{"formula": "monoclinic Ag2Mg", "sg": "C2/c", "xc": "DFT (LDA)", "density of states within about 0.2 eV of the Fermi energy [states/eV per atom]": 0.263}
{"formula": "hexagonal niobium(IV) selenide", "sg": "P6_3/mmc", "case": "in the unit cell of CuSe2", "xc": "rev-vdW-DF2", "density of states within about 0.2 eV of the Fermi energy [states/eV per atom]": 0.991}
{"formula": "cubic Bi2Mg6N", "sg": "Fm-3m", "xc": "WC", "density of states within about 0.2 eV of the Fermi energy [states/eV per atom]": 0.292}
{"formula": "tetragonal Ni2YSi2", "sg": "I4/mmm", "case": "(110) biaxial strain, ε = -2%", "xc": "hybrid DFT (HSE06)", "density of states within about 0.2 eV of the Fermi energy [states/eV per atom]": 0.387, "strain-induced change in total energy [meV per atom]": 9.350, "mean in-plane stress σ∥ (positive = tensile) [GPa]": -5.041}
{"formula": "tetragonal Al2NP", "sg": "P-4m2", "case": "uniaxial strain ε = -0.8% along [100]", "xc": "TASK", "remark": "doubtful: the average over energy may be far from the value at the Fermi level itself, and can even change the other way", "density of states within about 0.2 eV of the Fermi energy [states/eV per atom]": 0.051}
{"formula": "Pt3Zn", "sg": "I4/mmm", "case": "on the lattice of Ir3Zn", "xc": "DFT (LDA)", "density of states within about 0.2 eV of the Fermi energy [states/eV per atom]": 1.058, "average band velocity magnitude at EF [10⁵ m/s]": 2.831}
{"formula": "Heusler GaMnCo2", "sg": "Fm-3m", "case": "uniaxial strain ε = +1.5% along [111]", "xc": "DFT (r2SCAN)", "density of states within about 0.2 eV of the Fermi energy [states/eV per atom]": 0.704, "average band velocity magnitude at EF [10⁵ m/s]": 2.267, "electron spin polarization in an energy window around EF [%]": 10.37, "maximum spin magnetic moment on a single atom [μ_B]": 3.029, "strain-induced change in total energy [meV per atom]": 2.941, "σ_uniaxial (tensile > 0) [GPa]": 5.113, "measured": "unstrained GaMnCo2 (L21, Fm-3m): ordered moment = 3 μB (for Mn)"}
{"formula": "orthorhombic VTa2B4", "sg": "Immm", "xc": "DFT (r2SCAN)", "density of states within about 0.2 eV of the Fermi energy [states/eV per atom]": 0.338}
{"formula": "tetragonal Ru3Zr5", "sg": "P4/mmm", "case": "in the unit cell of Ti5Ru3", "xc": "hybrid DFT (HSE06)", "density of states within about 0.2 eV of the Fermi energy [states/eV per atom]": 0.435}
{"formula": "cubic SnTi3", "sg": "Pm-3m", "xc": "r2SCAN+SOC", "density of states within about 0.2 eV of the Fermi energy [states/eV per atom]": 1.269, "average band velocity magnitude at EF [10⁵ m/s]": 2.121}
{"formula": "tetragonal GaAgPt2", "sg": "I4/mmm", "xc": "HSE03+SOC", "density of states within about 0.2 eV of the Fermi energy [states/eV per atom]": 0.218, "average band velocity magnitude at EF [10⁵ m/s]": 11.05}
{"formula": "hexagonal V4B2SnGe", "sg": "P-6m2", "xc": "HSEsol", "density of states within about 0.2 eV of the Fermi energy [states/eV per atom]": 0.465}
{"formula": "hexagonal Mo5As2P3", "sg": "P-6m2", "case": "in the unit cell of Ta5As2P3", "xc": "DFT (r2SCAN)", "density of states within about 0.2 eV of the Fermi energy [states/eV per atom]": 0.490}
{"formula": "orthorhombic Nb4AsP3", "sg": "Pmm2", "case": "-4.5% biaxial strain in (001), no Poisson relaxation", "xc": "LAK", "density of states within about 0.2 eV of the Fermi energy [states/eV per atom]": 0.132}
{"formula": "tetragonal Ga4Ti2Ca", "sg": "I4/mmm", "xc": "AM05", "remark": "doubtful: the average over energy may be far from the value at the Fermi level itself, and can even change the other way", "density of states within about 0.2 eV of the Fermi energy [states/eV per atom]": 0.774}
{"formula": "tetragonal W6NbTa", "sg": "P4/mmm", "xc": "DFT (LDA)", "remark": "doubtful: the k-mesh, or the interpolation on it, may be too coarse", "density of states within about 0.2 eV of the Fermi energy [states/eV per atom]": 0.384}
{"formula": "rhombohedral Ag2Ti2C", "sg": "R-3m", "xc": "LAK", "density of states within about 0.2 eV of the Fermi energy [states/eV per atom]": 0.422}
{"formula": "TaMoPd2", "sg": "Cmmm", "xc": "MS-B86bl", "density of states within about 0.2 eV of the Fermi energy [states/eV per atom]": 0.682, "average band velocity magnitude at EF [10⁵ m/s]": 4.176}
{"formula": "tetragonal ZnPd2MgBa", "sg": "I-4m2", "xc": "r2SCAN+SOC", "density of states within about 0.2 eV of the Fermi energy [states/eV per atom]": 0.351}
{"formula": "orthorhombic Ti3WCN", "sg": "Amm2", "xc": "DFT (r2SCAN)", "density of states within about 0.2 eV of the Fermi energy [states/eV per atom]": 0.496}
{"formula": "rhombohedral Al5As2Sb3", "sg": "R-3m", "case": "(11-20) biaxial strain, ε = -1%", "xc": "DFT (PBEsol)", "density of states within about 0.2 eV of the Fermi energy [states/eV per atom]": 0.412, "strain-induced change in total energy [meV per atom]": 1.481, "mean in-plane stress σ∥ (positive = tensile) [GPa]": -1.187}
{"formula": "LaGaSiN", "sg": "P4/nmm", "xc": "r2SCAN+SOC", "density of states within about 0.2 eV of the Fermi energy [states/eV per atom]": 0.355}
{"formula": "tetragonal InAgAu2", "sg": "P4/mmm", "xc": "hybrid DFT (HSE06)", "density of states within about 0.2 eV of the Fermi energy [states/eV per atom]": 0.233, "average band velocity magnitude at EF [10⁵ m/s]": 14.49}
{"formula": "tetragonal Pb2HgBeAs4", "sg": "I-42m", "xc": "DFT (r2SCAN)", "density of states within about 0.2 eV of the Fermi energy [states/eV per atom]": 0.105}
{"formula": "orthorhombic Al5N2As3", "sg": "Imm2", "case": "in the unit cell of Ga5N2As3", "xc": "DFT (PBEsol)", "density of states within about 0.2 eV of the Fermi energy [states/eV per atom]": 0.056}
{"formula": "monoclinic SnCo8Ge", "sg": "C2/m", "xc": "BEEF-vdW", "density of states within about 0.2 eV of the Fermi energy [states/eV per atom]": 0.966, "electron spin polarization in an energy window around EF [%]": -54.58, "maximum spin magnetic moment on a single atom [μ_B]": 1.479}
{"formula": "trigonal Al3CuRu2", "sg": "P3m1", "xc": "r2SCAN+D3(BJ)-ATM+SOC", "density of states within about 0.2 eV of the Fermi energy [states/eV per atom]": 0.536}
{"formula": "tetragonal Cd3Ni2Co", "sg": "P4/mmm", "xc": "PBEsol+SOC", "density of states within about 0.2 eV of the Fermi energy [states/eV per atom]": 0.736}
{"formula": "SrMg2InAl", "sg": "I4mm", "xc": "LDA (VWN)", "density of states within about 0.2 eV of the Fermi energy [states/eV per atom]": 0.559}
{"formula": "tetragonal YSrSi", "sg": "P4/nmm", "xc": "hybrid DFT (HSE06)", "density of states within about 0.2 eV of the Fermi energy [states/eV per atom]": 0.818}
{"formula": "FeNi2Se4", "sg": "C2/m", "xc": "WC", "density of states within about 0.2 eV of the Fermi energy [states/eV per atom]": 0.742, "electron spin polarization in an energy window around EF [%]": -20.84, "maximum spin magnetic moment on a single atom [μ_B]": 2.725}
{"formula": "As2Sb2S3", "sg": "R-3m", "xc": "rVV10", "density of states within about 0.2 eV of the Fermi energy [states/eV per atom]": 0.160}